[NiF₃(OH)(H₂O)₂]²⁻ dianion in the aqueous phase, octahedral, triplet by B3LYP-D4/C-PCM with 12 explicit outer waters (remark: a species may have a lower form) → mean Ni–F bond distance 2.061 Å, average Ni–O(hydroxide) bond length 2.051 Å, mean nickel–oxygen distance for inner-sphere water ligands 2.142 Å, total number of HBs donated to the outer solvating waters 5, number of H-bonds accepted from outer-shell waters 10